Calculations on a surface Al atom (bonded to 4 O, and to Cl of the adsorbate; 1.0 Å below the adsorbate-free surface's top heavy atom) beside intact adsorbed TiCl4 on bare amorphous Al2O3 (coverage 0.90 per nm²) with HSE06 ΔSCF on r2SCAN+rVV10 geometries (remark: its lab check passed, but had no case like this; one small patch, and a learned potential made the glass; at best metastable, as a reacted form is lower) yield an Al 2p3/2 chemical shift referenced to the substrate's own Al 2p3/2 line of 0.57 eV.